Calculations on a Ga atom (neighbours O at 1.83, 1.88 and 1.93 Å; H at 1.53 Å; nearest metal In at 2.99 Å; 1.53 Å from the defect) at an O vacancy holding two H (charge 0; as two H on metals; the missing O was bonded to 1 In, 1 Ga and 1 Zn; nearest metals Ga at 2.0 Å, Zn at 2.2 Å, In at 2.2 Å, Ga at 3.0 Å and Zn at 3.7 Å) in low-density a-InGaZnO₄ model with ρ = 4.75 g·cm⁻³ with HSE06 ΔSCF on r2SCAN geometries (remark: not checked against measurements; a learned potential made the glass) yield a Ga 2p BE shift vs. mean Ga BE of the defect-free film of -0.18 eV.